According to PBEsol+DMFT at 600 K with a fixed double counting, VMnGe (space group Pnma) (double counting: fixed, kelvin: 600) has a magnetic-ion share of the DMFT DOS at the gap edge where that share is smaller (0 if gapless or if a wide band sets the gap) of 0.0 %.
According to PBEsol+DMFT at 600 K with a fixed double counting, NbFeRh2 (space group P4/mmm) (double counting: fixed, kelvin: 600) has a magnetic-ion share of the DMFT DOS at the gap edge where that share is smaller (0 if gapless or if a wide band sets the gap) of 0.0 %.
According to PBEsol+DMFT at 600 K, FeN (space group F-43m) (double counting: following, kelvin: 600) has a magnetic-ion share of the DMFT DOS at the gap edge where that share is smaller (0 if gapless or if a wide band sets the gap) of 58 %.